Simulation summary

| Formula | Symmetry | Functional | net magnetic moment μ [μB per atom] |
|---|---|---|---|
| cubic Sm-Sc-Ir compound SmScIr4 | F-43m, #216 | GGA-PBEsol | 0.86 |